GFN1-xTB (tight binding) run on PbSi4C5 in R3m finished: calculated electronic band gap = 1.9 eV
PBE run on rhombohedral HgLaTe₂ in No. 166, in the unit cell of KLaTe₂ finished: calculated electronic band gap = 0.0 eV
PBE0 run on BaCaTi2O6 in Fm-3m, +1.5% biaxial strain in the (111) plane finished: calculated electronic band gap = 3.8 eV
HSE06 run on Li2PdH4 in I4/mmm finished: calculated electronic band gap = 2.2 eV
GLLB-SC run on kalsilite (KAlSiO4) in P63, +2% biaxial strain in the (0001) plane, other dimensions held finished: calculated electronic band gap = 8.5 eV
LDA run on cubic In₄SbP₃ in No. 215, +4.5% (001) biaxial strain, out-of-plane dimension fixed finished: calculated electronic band gap = 0.0 eV
optB88-vdW run on W2MoS3Se3 in Cm, -0.75% biaxial strain in the (001) plane finished: calculated electronic band gap = 1.0 eV
PBE run on hexagonal WSi2 in P6222, +2.4% biaxial strain in the (0001) plane, other dimensions held finished: calculated electronic band gap = 0.0 eV [lab value: WSi2 (hexagonal, P6222): band gap 0.4 eV (film, thermal gap from intrinsic region above 800 K, metastable phase, sheet resistivity vs temperature)]